{"formula": "SSe2TeZn4", "sg": "P-4m2, tetragonal", "xc": "Stillinger-Weber (force field)", "remark": "without LO-TO splitting", "ω_max(Γ) [cm-1]": 423}
{"formula": "Al3CuNiRu", "sg": "P4mm, tetragonal", "xc": "PBEsol", "bulk modulus [GPa]": 168}
{"formula": "BaLa2TiO6", "sg": "R3", "xc": "LMBJ", "calculated bandgap energy [eV]": 4.4}
{"formula": "Cd2SnGeP4", "sg": "I-4", "case": "+3.6% biaxial strain in the (100) plane", "xc": "MACE-MPA-0+D3(BJ) (machine-learned potential)", "energy relative to the unstrained structure [meV atom⁻¹]": 12.43, "average in-plane stress (tensile positive) [GPa]": 2.288}